Simulation summary

Compound, Space group, Functional, Minimum interatomic distance [Å]
monoclinic ThPo2Br2, C2/m, DFT-PBEsol, 2.895
monoclinic CuCdAlS3, Cm, DFT-HSE06, 2.217
monoclinic SnSeTe, C2/m, DFT-PBEsol, 2.709
SrSO3, P21/m, DFT-r2SCAN, 1.531
monoclinic ruthenium(IV) oxide (RuO2), C2/m, DFT-r2SCAN, 1.909
monoclinic Pb3CdSeTe3, Cm, DFT-HSE06, 2.750
Ag2F5, C2/c, DFT-PBEsol, 2.045
monoclinic PbSnS2, C2/m, DFT-r2SCAN, 2.915
monoclinic WSb2S, C2/m, DFT-r2SCAN, 2.377
monoclinic Sr2CuGe2, C2/m, DFT-r2SCAN, 2.475
monoclinic TiSnS4, P21/c, DFT-r2SCAN, 2.394
monoclinic TiTa2C2, C2/c, DFT-r2SCAN, 2.107
Mg2CdHgSe4, Cm, DFT-HSE06, 2.571
monoclinic IrBiO4, P21/c, DFT-r2SCAN, 1.925
monoclinic barium disulfide (BaS2), C2/c, DFT-PBEsol, 2.124
monoclinic Sr5Ca2, C2/m, DFT-r2SCAN, 4.138